DFT results

Q: What does DFT-r2SCAN give for Ta2CN (I41/amd, no. 141)?
A: The crystallographic density D_x is 14.76 g cm⁻³, the signed distance to the hull of all other phases (positive above) is 160 meV/atom, the cohesion energy is 7.94 eV atom⁻¹ and the electronic density of states at the Fermi level N(E_F) is 0.40 per eV per atom.

Task: estimate the DFT-r2SCAN result for LaPt4Tl (P63mc).
Answer: crystallographic density D_x 16.02 g cm⁻³, cohesion energy 5.54 eV atom⁻¹ and electronic density of states at the Fermi level N(E_F) 0.301 per eV per atom

Task: estimate the r²SCAN+rVV10 result for VZr2SrN5 (Pnma, no. 62).
Answer: crystallographic density D_x 5.90 g cm⁻³, signed distance to the hull of all other phases (positive above) -24 meV/atom and cohesion energy 6.39 eV atom⁻¹

Task: estimate the r²SCAN+U result for Co3Cu2O4 (Pca21, no. 29).
Answer: crystallographic density D_x 5.67 g cm⁻³ and signed distance to the hull of all other phases (positive above) 52 meV/atom